DFT results

We ran RPBE on r²SCAN geometries on a Pd-on-Ni substitution in nickel monosilicide (NiSi) (space group Pnma, orthorhombic) (remark: not checked against measurements) and found that its defect formation energy of dissolved Pd, chemical potentials fixed by bulk Pd and bulk Ni is 0.18 eV.